Computed values

gas-phase dissociative ionization e⁻ + Rh(C4H6) → Rh⁺ + 1,3-C4H6 + 2 e⁻, ligand: butadiene
functional: r²SCAN-D4//ωB97X-D3(BJ)
remark: not checked against measurements; an atom's spin-orbit lowering may be too small
thermodynamic threshold energy at 0 K: 9.94 eV

Rh (rhodium metal) (Fm-3m), free-standing 1.1 nm thick (111) film, 5-atomic-layer slab, ordered N adsorption on the top side at a coverage of 8 × 10¹⁴ atoms/cm²
functional: PBEsol on rescaled r²SCAN geometries
remark: not checked against measurements
E$_{ads}$ per N atom (vs. ½ N$_2$, negative = exothermic, ZPE excluded): -0.18 eV

Si (001) (2×1 phase, H-capped elsewhere), band of the Ge-B stretch of BH2 bonded to Ge and Si (mixed with the Si-B stretch of BH2 bonded to Ge and Si; motion of the slab's own bonds; one mode per cell) at the reacting site after the step B2H6(g) → BH3* + BH3(g) (at the two atoms of one dimer (bare Si and bare Ge)), 2.4 nm² surface cell
functional: PBEsol
remark: the product may have lower forms
vibrational frequency in the harmonic approximation: 501 cm⁻¹

amorphous InGaZnO$_4$ with a low mass density of 4.75 g cm⁻³, O atom (bonded to 1 In, 1 Ga and 2 Zn; 3.96 Å from the defect) at interstitial H (charge -1; as a hydroxyl; nearest metals Ga at 2.5 Å, Zn at 2.7 Å, In at 2.8 Å, In at 3.1 Å and In at 3.1 Å)
functional: LAK on r²SCAN geometries
remark: such values missed their lab check; a learned potential made the glass; metals trap two of the electrons, and in HSE06 such forms are almost never as stable as charge +1; includes a lasting rearrangement of the glass
oxygen-17 quadrupolar coupling C_Q: 3.22 MHz

wurtzite GaN with Li on 8.33% of the cation sites and Ta on 8.33% of the cation sites, stress-free, one quasi-random Ga40Li4Ta4N48 cell
functional: PBEsol
remark: not checked against measurements
longitudinal wave velocity along the c axis at constant electric displacement: 6.65 km/s

clean Ge(001)-(2×1) surface, reaction Sn (adatom) + Ge (top layer) → Sn (top layer) + Ge (adatom) (an adatom's exchange into the top layer), 2.56 nm² supercell
functional: r²SCAN+rVV10
remark: its electronic state is in doubt
ZPE correction to the barrier: -0.01 eV

Σ73 (830)[001] symmetric tilt grain boundary in fcc Al
functional: r2SCAN
remark: not checked against measurements
Griffith work of fracture to the crystal's plain, relaxed surfaces: 1.64 J m-2
bulk W$_{sep}$ on the GB planes: 2.33 J m-2

amorphous HfO$_2$ with 6.7 OH per 100 Å² of surface, reaction [CH3S]* + Hf(NMe2)4 → NMe2* + [CH3S]Hf(NMe2)3 (Hf(NMe2)4 = tetrakis(dimethylamido)hafnium) at a full inhibitor layer of methanethiol (bound by MeSH + OH* → CH3S* + H2O; 3.3 per nm²), less one molecule per cell,, surface cell area 1.19 nm²
functional: HSE06-D3(BJ)//r²SCAN+rVV10
remark: not checked against measurements; in the adsorbed product the ligand only bridges to the surface; one patch of a glass that a learned potential made
energy of the adsorbed products relative to the separated reactants: -1.17 eV

2×2 Al-adatom reconstruction of clean AlN(0001), reaction SiH4(g) → SiH3* + H* (dissociative adsorption; SiH3 goes to the Al adatom and H to the Al rest atom) at an adatom and the nearest rest atom (bare Al and bare Al), cell area 1.00 nm²
functional: RPBE//r²SCAN+rVV10
remark: r2SCAN+rVV10 missed its lab check on barriers; other bonds change too; the product isn't quite the equation's
reverse barrier (from an intermediate): 1.15 eV

In-Ga-Zn oxide (amorphous, 2:1:1 metal atomic ratio), Zn atom (bonded to 4 O at 1.87 to 2.30 Å), melt-quench model no. 6, without defects
functional: LAK on r²SCAN geometries
remark: such values missed their lab check; a learned potential made the glass; the sign means little, as η is near 1
zinc-67 quadrupolar coupling C_Q: -38.1 MHz

α-cristobalite SiO$_2$(101) terminated by 4.9 non-geminal single silanol groups per nm², reaction O-SiMe2(NMe2)* + NH2 → O-SiMe(NMe2)(CH2)* + NH3 (hydrogen abstraction by a radical; following O-H* + SiMe2(NMe2)2 → O-SiMe2(NMe2)* + HNMe2; the grafted Si is bonded to one O of the surface), 1.63 nm² supercell
functional: HSE06-D3(BJ)//r²SCAN+rVV10
remark: not checked against measurements; depends on whether the radical takes a hydrogen bond
barrier height referenced to the adsorbed state: 0.44 eV
relative energy of the transition state (zero = separated reactants): 0.22 eV
reverse reaction barrier relative to the adsorbed product state: 0.64 eV

a single Mg adatom on Ru(0001)
functional: transition-state theory on PBEsol with r²SCAN+rVV10's prefactor
remark: the same calculation in r2SCAN+rVV10 missed its lab check on barriers; only a scale, as the barrier is under 3 kT
hop frequency per pathway in the easiest direction at 25 °C: 2.1e+11 s⁻¹
hop frequency per pathway in the easiest direction at 100 °C: 3.4e+11 s⁻¹
hop frequency per pathway in the easiest direction at 250 °C: 5.8e+11 s⁻¹
hop frequency per pathway in the easiest direction at 400 °C: 7.9e+11 s⁻¹

chlorinated rutile TiO$_2$(110) (2.6 terminal Cl/nm², 2.6 bridging Cl/nm²), etch step *TiCl2 + HCl(g) → *TiCl2-Cl + H (on 1 O) (HCl splitting its H-Cl bond), reactant geometry around one Ti of the site: r(Ti-O) = 1.83, 1.84, 1.96, 2.01 Å, r(Ti-Cl) = 2.47, 2.50 Å, in-plane cell area 1.15 nm²
functional: ωB97M-V//r²SCAN+rVV10
remark: not checked against measurements; includes the strain of a crowded layer; sensitive to the slab's thickness
E$_{ads}$ of the reactant prior to reaction (more negative = stronger binding): -0.57 eV

(2×1) Ge(100) with one hydrogen atom chemisorbed on each atom of the surface dimers, etch step (*Ge)2(*GeH)GeH + NH3(g) → (*Ge)(*GeH)GeH(NH2) + *GeH (NH3 breaking the Ge-Ge back bond), cell area 1.28 nm²
functional: rev-vdW-DF2//r²SCAN+rVV10
remark: not checked against measurements
E$_{ads}$ = E(surface + reactant) − E(surface) − E(reactant): -0.25 eV
E$_{rxn}$ (product minus isolated reactants): 0.97 eV

gaseous RhCp(NCMe), name: (acetonitrile)(cyclopentadienyl)rhodium
functional: PBE0-D3(BJ)//ωB97X-D3(BJ)
remark: not checked against measurements
vertical ionisation energy (VIE): 5.86 eV
IE_ad: 5.58 eV
EA_ad: 0.47 eV
vertical detachment energy of the anion: 1.26 eV

ZrN (zirconium nitride) (Fm-3m), interstitial Ni diffusion
functional: r2SCAN
remark: not checked against measurements
activation energy for migration in three dimensions: 0.45 eV
transition-state solution energy of Ni, highest saddle, vs. elemental bulk Ni: 6.27 eV

freestanding (101)-oriented rutile SnO$_2$ (P42/mnm) film 6 cation layers thick, oxygen replaced with nitrogen on both faces, 1 × (3 out, 2 in) per face per 27 Å² cell
functional: r²SCAN+rVV10
remark: not checked against measurements
γ$_{surf}$ (mean of both faces, relative to the crystal and free NH3 and H2O at 0 K): 4.47 J m-2
energy relative to the bulk rutile (P42/mnm) phase and free NH3 and H2O at 0 K: 1263.2 meV per cation
total energy change from the clean film per replacement of 3 O by 2 N, with NH$_3$ uptake and H$_2$O release (exothermic if negative): 4.301 eV
abs(E$_{vac}$(top face) − E$_{vac}$(bottom face)): 0.00 eV
change in ionization potential relative to the bare film (from the bulk VBM, averaged over both surfaces): -0.65 eV

t-zirconium dioxide, Cr interstitial defect ($\mathrm{Cr_{i}}$)
functional: r²SCAN with HSE06 band edges
remark: a lower state may be missing; a charge may not be stable; such peaks were too low in GaN
emission peak energy for radiative hole capture in charge state +2: 2.78 eV

the aqueous cleavage of the Si-Si bond of Si(OH)3-SiH3 (a cluster model of silicon) by F⁻, 3 further explicit waters, etchant at 1 mol/L, associative path
functional: r²SCAN-D4/SMD//B3LYP-D4
remark: this method missed its lab check
Gibbs energy change ΔG for forming the prereaction complex from the separated reactants at 25 °C: 3.1 kJ mol⁻¹
free energy of the Si–F bond-forming transition state TS1 relative to the isolated reactants at 25 °C: 37.7 kJ mol⁻¹
Gibbs energy change from the separated reactants to the first intermediate (adduct) at 25 °C: 24.7 kJ mol⁻¹
ΔG$_{TS2}$ (Si-Si breaking, T = 25 °C, relative to the free reactants): 46.4 kJ mol⁻¹
G$_{rel}$ of intermediate 2 after bond scission and attachment of a new group to the center (25 °C, reference: separated reactants): 13.5 kJ mol⁻¹
G$_{rel}$ of the 3rd TS (H transfer, T = 25 °C, zero at separated reactants): 9.2 kJ mol⁻¹

gaseous YH(vinyl), name: hydrido(vinyl)yttrium
functional: ωB97M-V//ωB97X-D3(BJ)
remark: not checked against measurements
IE_ad: 5.63 eV

gaseous SnMe3(OiPr), name: isopropoxotrimethyltin
functional: binary-encounter-Bethe (BEB) theory on Hartree-Fock orbitals with an ωB97M-V threshold
remark: not checked against measurements
⟨σ$_{ion}$ v⟩ for Maxwellian electrons at kT_e = 2 eV: 4.4e-16 m³/s
⟨σ$_{ion}$ v⟩ for Maxwellian electrons at kT_e = 3 eV: 3.7e-15 m³/s
⟨σ$_{ion}$ v⟩ for Maxwellian electrons at kT_e = 5 eV: 2.6e-14 m³/s
⟨σ$_{ion}$ v⟩ for Maxwellian electrons at kT_e = 10 eV: 1.4e-13 m³/s

an O vacancy near the interface of amorphous HfO2 on amorphous Al2O3, 5.5 Å into the amorphous HfO2 from interface 1, total charge +2, reaction: H in the O vacancy + H on a nearby anion → the vacancy + H2
functional: r2SCAN
remark: one path at one site in one model; the reactants have a lower arrangement; only H's modes are counted, with one too many at the saddle; not checked against measurements
zero-point energy correction to the forward activation energy, with hydrogen: -0.091 eV
zero-point energy correction to the forward activation energy, with deuterium: -0.064 eV
ΔZPE of the reverse barrier with hydrogen: -0.037 eV
zero-point energy correction to the reverse barrier for deuterium: -0.026 eV
zero-point vibrational energy (ZPVE) correction to the energy of reaction, with H: -0.054 eV
ΔZPE of reaction for D: -0.038 eV

the gas-phase ion-pair formation e⁻ + Zr(vinyl)Cl3 → Zr(vinyl)Cl2⁺ + Cl⁻ + e⁻
functional: PBE0-D3(BJ)//ωB97X-D3(BJ)
remark: not checked against measurements
thermodynamic threshold energy at 0 K: 8.35 eV

gas-phase addition MoO2(acac)2 + SiH4 → MoH(O)(SiH3O)(acac)2, acac: acetylacetonate
functional: transition-state theory with Eckart tunneling on ωB97M-V//ωB97X-D3(BJ)
remark: not checked against measurements; may be far slower at low pressure
log10 P$_{rxn}$ (per collision, T = 100 °C, high-pressure limit): -22.5
log10 P$_{rxn}$ (per collision, T = 200 °C, high-pressure limit): -18.7
log10 P$_{rxn}$ (per collision, T = 300 °C, high-pressure limit): -16.3
log10 P$_{rxn}$ (per collision, T = 400 °C, high-pressure limit): -14.5

unsupported 8-cation-layer (111) slab cleaved from ferroelectric o-Hf$_{0.5}$Zr$_{0.5}$O$_2$ (Pca21), polar axis c, Hf and Zr in alternate planes, in-plane lattice relaxed, with areas as cut, bare
functional: one-shot HSE06 on r²SCAN+rVV10 orbitals and geometries
remark: not checked against measurements
total energy of the corresponding bulk phase relative to the bulk m-phase (P21/c): 66.1 meV per cation

zinc-blende GeSi (F-43m), Gd on Si's site
functional: DD-RSH-CAM
remark: not converged with the cell's size; a charge may not be stable; this method missed its lab check on levels
ZPL (e⁻ capture at q = 0): 0.62 eV
reorganization energy for electron capture by the q = 0 defect: 0.31 eV
average phonon energy ⟨ħω⟩ for electron trapping at a defect of charge 0: 17 meV
lower bound on the Huang–Rhys factor S for electron capture in charge state 0: 17.6
classical barrier for nonradiative electron capture in the 0 charge state: 0.08 eV
emission peak energy for radiative electron capture in charge state 0: 0.31 eV

ScNiSn (P-62m), r2SCAN structure
functional: r²SCAN + Boltzmann transport with a constant relaxation time
remark: this method missed its lab check on Hall coefficients for a constant mean free path; so anisotropic that a polycrystal's value can lie far from the mean
weak-field ordinary Hall coefficient at 295 K with the magnetic field along the a axis: 2.79 ×10⁻¹⁰ m³/C
initial slope dρ_H/dB of the ordinary Hall resistivity at 295 K for B ∥ c (negative if electron-like): 14.7 ×10⁻¹⁰ m³/C
directional mean of the ordinary Hall coefficient for ω$_{cτ}$ ≪ 1 at 295 K (R$_H$ < 0 for electrons): 6.75 ×10⁻¹⁰ m³/C

α-gallium nitride, Si substituting for Ga ($\mathrm{Si_{Ga}}$), charge +1, atom: Ga with 4 N at 1.94 to 2.01 Å, 3.2 Å from the defect
functional: HSE06 ΔSCF on r²SCAN geometries
remark: such values missed their lab check, which had only other elements
Ga 2p core-electron binding energy shift (ΔCEBE) relative to the pristine lattice: 0.54 eV

Ti_5 cluster on 1L-WS$_2$
functional: r²SCAN+rVV10
remark: this method missed its lab check; reactions weren't searched for, so a lower one may exist
relative energy of the surface-bond-cleaving geometry versus the lowest-lying intact geometry: -1.81 eV

InF3(01-12), reaction InCl* + 2 F* → In vacancy + InF2Cl(g) at a top In atom (originally bonded to 6 F), 1.17 nm² cell
functional: RPBE//r²SCAN+rVV10
remark: not checked against measurements
energy cost of releasing the etch product from the surface into the gas phase: 2.96 eV

supported Ru_4 cluster on bare α-MoO$_3$(010), lowest total energy among the structures sampled, no cluster-surface reaction
functional: HSE06+D3(BJ)//r²SCAN+rVV10
remark: the same calculation in r2SCAN+rVV10 missed its lab check; the program warned about an electronic state
average adatom–adatom binding energy per atom of the cluster, isolated-adatom reference (positive = attractive): 0.50 eV
cluster binding energy per atom with respect to atoms in vacuum (> 0 if bound): 3.71 eV
dissociation energy into adsorbed 2-atom and 2-atom clusters: 0.49 eV

W atom dissolved interstitially in amorphous Ta$_4$N$_5$, starting positions at the largest voids, after relaxation, mean over sites
functional: PBEsol on r²SCAN geometries
remark: the same calculation in r2SCAN missed its lab check; a learned potential made the glass; the glass settled further at some sites; single hops understate the barrier to diffusion
lowest hopping barrier (single jump): 1.85 eV
transition-state solution energy for the easiest hop, relative to bulk tungsten: 2.71 eV